DFT results

Calculations on the band of the torsion of OH bonded to Si (one mode per cell) at the reacting site before the step Hf-O-H* + ZnEt2 → Hf-O-ZnEt* + C2H6 (earlier: HfCl4 binds at O-H and loses Cl as HCl, then H2O replaces the grafted group's Cl with OH, releasing HCl (three times)) on alpha-cristobalite SiO2 (101) surface carrying 4.9 × 10¹⁴ single silanols/cm² (lateral cell size 1.6 nm²) with r2SCAN+rVV10 yield a relative contribution of the named vibration to the band of 76 %.

Calculations on vanadium diffusing by the vacancy mechanism in RuAl (No. 221) (begun from V on an Ru site and an Ru vacancy, lowest pair configuration with V relocated to an Al site) with RPBE on r2SCAN geometries (remark: not checked against measurements; the host rearranges differently round the pair and the lone vacancy) yield a solute–vacancy binding enthalpy at 0 K (positive when the pair is bound) of 0.51 eV.

Calculations on an isolated Ge adatom on the bare InAs(110) surface with transition-state theory on rev-vdW-DF2 with r2SCAN+rVV10's prefactor (remark: the same calculation in r2SCAN+rVV10 missed its lab check on barriers) yield a hopping rate per path in the easiest direction at 25 °C of 140000 s⁻¹, a hopping rate per path in the easiest direction at 100 °C of 4.7e+06 s⁻¹, a hopping rate per path in the easiest direction at 250 °C of 2.6e+08 s⁻¹ and a hopping rate per path in the easiest direction at 400 °C of 2.5e+09 s⁻¹.

With r²SCAN, we obtain for a (0001)-oriented Ga2O3 surface (No. 167) (corundum phase, O atom 0.10 Å beneath the top atom of a relaxed 1×1 slab (17.9 Å thick) with two Ga-terminated surfaces, cleaved between layers separated by 0.60 Å) a z − z_bulk (z along the outward surface normal) of 0.02 Å, an in-plane displacement from the bulk position of 0.08 Å, a Bader charge of -1.26 e and a nearest O–Ga separation of 1.776 Å.

With r2SCAN+rVV10, we obtain for polar orthorhombic (Pca21) ZrO2 with Be on 3.12% of the cation sites and compensating vacancies on 1.56% of the O sites (clamped to the polar phase's (001) plane at -2% biaxial strain, in its own lowest orientation, one quasi-random Zr31BeO63 cell) (remark: not checked against measurements) an energy relative to the polar orthorhombic Pca2_1 film of -20.4 meV per formula unit.

Calculations on the gas-phase dissociative electron attachment e⁻ + Si(OMe)3(Me-amd) → Si(OMe)2(Me-amd)⁻ (rearranged) + OCH3 (Me-amd: N,N'-dimethylacetamidinato) with ωB97M-V//ωB97X-D3(BJ) (remark: not checked against measurements) yield a reaction threshold energy from thermochemistry at 0 K of 3.82 eV.

With rev-vdW-DF2 with HSE06 band edges, we obtain for Hf on Pb's site in galena (PbS) (Fm-3m) (with the pure elements as reservoirs) (remark: not checked against measurements) a defect formation energy at mid-gap of -2.66 eV and a thermodynamically stable charge state at E_F = E_VBM + E_g/2 of 2 e.

With ωB97X-D3(BJ), we obtain for an intermediate of the gas-phase ligand exchange Ir(hfac)(CO)2 + AlCl3 → IrCl(CO)2 + Al(hfac)Cl2 (singlet, with both the old and the new bonds; hfac: hexafluoroacetylacetonate) a d(Ir–O) for the bond broken by the reaction of 2.09 Å, an Ir-O MBO (bond broken on reaction) of 0.28, a d(Al–Cl) for the bond broken by the reaction of 2.24 Å, an Al-Cl MBO (bond broken on reaction) of 0.78, an iridium–chlorine distance for the bond that the reaction forms of 2.40 Å and a MBO(Ir–Cl) for the bond formed during the reaction of 0.44.

Calculations on F on O's site in amorphous In-Ga oxide (In:Ga = 1:2) with HISS (remark: a learned potential made the glass; not checked against measurements; a lower hop is often missed; one hop doesn't show how mobile it is; the sites that gave a value needn't be typical) yield a std. dev. over sites of the minimum single-hop F migration energy, charge state +1 of 0.81 eV.

With r2SCAN+rVV10, we obtain for the etch step *Ga + *OH + HF(g) + NH3(g) → *Ga-F + H2O(g) + NH3(g) (HF turning OH into H2O, with NH3 as the proton's relay) on GaN(0001), with OH on three in four of the top Ga atoms and H2O on the rest (1.05 nm² cell) (remark: not checked against measurements; the polar slab has an unscreened field; the surface is metastable, as it has a lower form) a coadsorption energy of the two molecules before reaction (negative = bound) of -1.30 eV, a reaction energy ΔE = E(separated products) − E(separated reactants) of -0.29 eV, a minimum ΔE_rxn over the sites sampled (separated reactants → separated products) of -0.35 eV, a ΔE_rxn (separated reactants → adsorbed products, before desorption) of -1.40 eV and a combined desorption energy of the two gas-phase products of 1.11 eV.

With HSE06 ΔSCF on r2SCAN+rVV10 geometries, we obtain for an F atom (bonded to Zn of the surface; accepting 2 H bonds from O) of reacted NF3 (split into NO (with O from the slab, on O) and 3 × F (on Zn)) on ZnO(0001) (wurtzite, hydroxylated, 5.6 bridging OH/nm²) (coverage 0.92 × 10¹⁴ cm⁻²) (remark: its lab check passed, but had no case like this; the slab has an unscreened polarization field; the slab's own field lowers the top's lines by roughly 0.2 eV against the substrate's; other products may be lower) a F 1s core-level binding energy (CLBE, from the surface's pre-adsorption vacuum level, aligned to one measured peak) of 687.53 eV.

With RPBE on rescaled r2SCAN geometries, we obtain for F at an interstitial site (F_i) in Ta5N6 (No. 193) (HF/H2 atmosphere at 1 bar per gas, in the absence of compound formation) (remark: not checked against measurements; the real crystal is probably full of vacancies, unlike this ideal one) a base-10 logarithm of the solid solubility of fluorine at 100 °C in atoms per matrix atom of -46.3, a base-10 logarithm of the solid solubility of fluorine at 400 °C in atoms per matrix atom of -27.9 and a base-10 logarithm of the solid solubility of fluorine at 800 °C in atoms per matrix atom of -19.3.

With r2SCAN+rVV10, we obtain for the band of the torsion of CH3 bonded to N (one mode per cell) at the reacting site after the step Hf(NEtMe)4 → Hf(NEtMe)3* + NEtMe* on clean silicon (100) surface with p(2×2) dimer buckling (lateral cell size 1.2 nm²) (remark: not checked against measurements; the product may have lower forms) an out-of-plane IR intensity per cell of 0.0 km/mol.

With r²SCAN, we obtain for an O atom (neighbours In at 2.08 Å (which has 5 O), In at 2.16 Å (6 O), In at 2.20 Å (4 O), In at 2.24 Å (5 O); 2.52 Å from the defect) at interstitial H (charge -1; as H on metal; nearest metals In at 1.9 Å, In at 2.0 Å, In at 2.9 Å, In at 3.3 Å and In at 3.4 Å) in glassy In2O3 (remark: not checked against measurements; a learned potential made the glass; the structure isn't a minimum in HSE06; usually not the lowest form at this charge; without the cell's charged background, about 0.2 eV higher per unit of positive charge; with the core hole its sign may differ) an initial-state oxygen 1s core-electron binding energy minus its mean value in the film without defects of 0.16 eV and a defect-induced initial-state shift in the O 1s binding energy of the same atom of -0.57 eV.

Calculations on the band of the antisymmetric Al-O stretch of OH bonded to two Al (mixed with the bend of OH bonded to two Al; one mode per cell) at the reacting site before the step O-H* + (O)2HfCl2* → (O)3HfCl* + HCl (earlier: HfCl4 binds at O-H and loses Cl as HCl, then the grafted group loses Cl as HCl to another O-H) on hydroxylated α-Al2O3(0001) with a bridging OH density of 15.3 nm⁻² (lateral cell size 1.4 nm²) with rev-vdW-DF2 (remark: not checked against measurements; less sure, as it couples to atoms that were held) yield an out-of-plane IR intensity per cell of 2.2 km/mol.

Calculations on an Os dopant on a Hf site (Os_Hf) in monoclinic HfO2 (No. 14) (charge -1, spin 1/2, about C1 symmetry, nucleus: Hf with 7 O at 2.05 to 2.23 Å, 3.16 Å from the atom with the most spin) with DD-PBE0 on HSE06 geometries yield an atomic spin population (Voronoi partitioning) of 0.000 electrons.

With ωB97X-D3(BJ), we obtain for the reactant complex of the gas-phase protolysis Cu(hfac)(vtms) + N2H4 → Cu(NH2NH)(vtms) + Hhfac (singlet; Hhfac: hexafluoroacetylacetone (enol), hfac: hexafluoroacetylacetonate, vtms: vinyltrimethylsilane, SiC5H12) a d(Cu–O) for the bond broken by the reaction of 2.02 Å, a Cu-O MBO (bond broken on reaction) of 0.53, a d(H–N) for the bond broken by the reaction of 1.02 Å, a H-N MBO (bond broken on reaction) of 0.99, a copper–nitrogen distance for the bond that the reaction forms of 2.10 Å and a MBO(Cu–N) for the bond formed during the reaction of 0.42.

With r2SCAN+rVV10, we obtain for the band of the symmetric C-H stretch of CH3 bonded to O (one mode per cell) at the reacting site before the step OMe* → O* + CH3* (earlier: OMe is adsorbed alone) on bare Ru(0001) (1.0 nm² cell) a mean bond length ⟨r⟩ of the stretching bonds of 1.093 Å and a k_∥ (Cartesian, interatomic, along the bond) of 30.0 eV/Å².

With r²SCAN, we obtain for the In–vacancy complex (In_Zn–Va_Se) in ZnSe (lowest-energy structure taken separately for each charge) (remark: not checked against measurements) a lowest diagonal component of the elastic dipole tensor in its principal axes, for charge state -1 and a Fermi level at the valence band edge (positive if it swells the crystal) of -9.5 eV, an intermediate principal double-force moment of the defect (elastic dipole, positive = expansive), charge -1, Fermi level at the top of the valence band of -8.5 eV and an elastic dipole tensor, max. principal value (q = -1, E_F at VBM, > 0 for expansion) of -1.4 eV.

Calculations on one HF molecule in amorphous SiOₓ with x = 1.75 (modelled as Si40O70) (at one cell's bottleneck, in a ring of 8 Si and 7 O atoms, centred 2.09 Å from the nearest atom of the undisturbed glass, closest contact H to O 1.57 Å) with r2SCAN+rVV10 (remark: not checked against measurements; the glass is a bond-switching model; one of the path's saddles is unconfirmed, so the barrier may be too low) yield a gas permeation barrier, taken as the maximum insertion energy along the easiest path through the glass with respect to the free gas of 0.16 eV, an energy barrier for diffusion along the easiest path through the glass (highest point minus lowest-energy site) of 0.73 eV and a zero-point energy (ZPE) correction to the energy barrier for permeation of 0.08 eV.

Calculations on Pt_Ti defect at a depth of 2.8 Å in Si/Ti-terminated C54-TiSi2(131) (lattice constants ordered a < b < c) with RPBE on rescaled rev-vdW-DF2 geometries (remark: the same calculation in rev-vdW-DF2 missed its lab check on pure metals) yield an E_f(Pt_Ti) with respect to solid Pt and Ti of 1.03 eV and a ΔE_seg (this site minus the equivalent site at 4.6 Å depth) of 0.24 eV.

Calculations on the band of the symmetric C-H stretch of CH2 bonded to C and three Mo (one mode per cell) at the reacting site after the step ZnEt2 → ZnEt* + Et* on Mo(110) (clean) (lateral cell size 1.1 nm²) with GGA-PBEsol (remark: the product may have lower forms) yield a mean bond length ⟨r⟩ of the stretching bonds of 1.145 Å.

With RPBE on r2SCAN geometries, we obtain for palladium impurity atoms dissolved in WC (No. 187) (element-rich limits at μ_i = μ_i(pure element) or where a vacancy formation energy reaches zero, other compounds neglected) (remark: the same calculation in r2SCAN missed its lab check) a Q (V_W mechanism, equilibrium, W-rich, from the most stable site) of 8.99 eV and an equilibrium activation energy for diffusion by the W vacancy mechanism, relative to its most stable site (C-rich limit) of 8.58 eV.

With r2SCAN-D4/SMD//B3LYP-D4, we obtain for the aqueous cleavage of the Sn-O bond of Sn(CH3)2(OH)-OSn(OH)2CH3 (a cluster model of a tin-oxo resist) by HF with H3O⁺ (with 3 extra waters treated explicitly, 1 mol L⁻¹ preassembled etchant, metal first coordinates the incoming group) (remark: this method missed its lab check; the change with temperature is unreliable; a lower path may exist; the metal has fewer neighbors than in many solids, so may react far more easily than its film; the metal may hold too few waters; ωB97M-V's barriers on metals are below measured ones; forms with a further bridge, which can be much lower, were left out) a log10(k_Eyring/s⁻¹) per bond at 80 °C with 1 mol/L pre-associated etchant of 7.7.

With r2SCAN+rVV10, we obtain for a Ca dopant on a Ge site (Ca_Ge) in cristobalite-like GeSe2 (No. 122) a Bader charge of the Ca atom in charge state 0 of 1.48 e and a Bader charge of the Ca atom in charge state -2 of 1.47 e.

With r²SCAN, we obtain for an O atom (bonded to 2 In and 1 Ga; to 3 In and 1 Ga without the defect; 2.53 Å from the defect) at an O vacancy holding one H (charge +1; as H on metal; the missing O was bonded to 3 In and 1 Ga; nearest metals In at 2.5 Å, In at 2.5 Å, In at 2.7 Å, Ga at 2.7 Å and In at 3.0 Å) in amorphous InGaO_x (In/Ga = 1/1) (remark: not checked against measurements; a learned potential made the glass; includes a lasting rearrangement of the glass; without the cell's charged background, about 0.2 eV higher per unit of positive charge; with the core hole its sign may differ) an initial-state oxygen 1s core-electron binding energy minus its mean value in the film without defects of -0.31 eV and a defect-induced initial-state shift in the O 1s binding energy of the same atom of -0.40 eV.

With LC-ωPBE-D3(BJ)/SMD//B3LYP-D4 with no outer waters, we obtain for the aqueous conversion of [Y(C10H12N2O8)(H2O)2]⁻ (dodecahedral, singlet, ligand bound by 2 amine N and 4 carboxyl O) to [Y(C10H12N2O8)(H2O)]⁻ (pentagonal bipyramidal, singlet, ligand bound by 2 amine N and 4 carboxyl O) (balanced by liquid water; ligand, in any protonation state: ethylenediaminetetraacetate) (remark: not checked against measurements) a standard Gibbs energy difference (products − reactants) at 25 °C of 5.6 kJ mol⁻¹.

With PBEsol on r2SCAN geometries, we obtain for Y diffusing by the vacancy mechanism in NbAl3 (No. 139) (substitutional on the Al site, paired with V_Al) (remark: the same calculation in r2SCAN missed its lab check) an extrinsic diffusion activation energy (fixed vacancy concentration) of 1.37 eV.

Calculations on a Cl atom (in Cl3Si; bonded to Si; one of 3 alike) of reacted Si2Cl6 (split into Cl3Si (on Pt), Cl2Si (on Pt) and Cl (on Pt)) on Pt(111) (clean surface) (coverage 0.94 × 10¹⁴ cm⁻²) with r2SCAN ΔSCF on r2SCAN+rVV10 geometries (remark: not checked against measurements; other products may be lower) yield a Cl 2p3/2 BE shift (after adding the work function of the surface without adsorbates, reference: Cl attached to Si in Si2Cl6 vapor) of -1.94 eV, a Cl 2p3/2 BE shift, initial-state part (adsorbate-free surface WF added, reference: Cl bonded to Si in gas-phase Si2Cl6) of 0.03 eV and a Cl 2p3/2 BE shift due to final-state effects, referenced to Cl bound to Si in Si2Cl6 vapor (WF of the adsorbate-free surface added to the BE) of -1.97 eV.

Calculations on nitrogen on the carbon sublattice at the C core of a vacancy-type Frank partial in SiC (No. 186) (4H polytype, b = 1/4[0001], ξ along ⟨11-20⟩, faulted (0001) plane, lowest-energy core among those searched, 12.3 Å line length per defect) with dielectric-dependent r2SCAN hybrid on r2SCAN geometries (remark: the same calculation in r2SCAN missed its lab check in Si) yield a binding energy to the dislocation in charge state +1 (positive = attractive) of 0.85 eV.

With r²SCAN, we obtain for F at an interstitial site (F_i) in Ta4N5 (No. 87) (energetically preferred site, F with 6 N and 3 Ta neighbors) a nearest F–N separation of 2.16 Å, a nearest F–Ta separation of 2.19 Å and a shortest distance from F to any N site of the undistorted host lattice of 1.64 Å.

Calculations on migration of the C interstitial in Ru2Al3 (No. 139) with PBEsol on rescaled r2SCAN geometries (remark: not checked against measurements) yield a classical energy barrier to three-dimensional migration (no ZPE) of 1.96 eV and a ZPE-corrected 3D migration barrier (ZPE from r2SCAN) of 1.92 eV.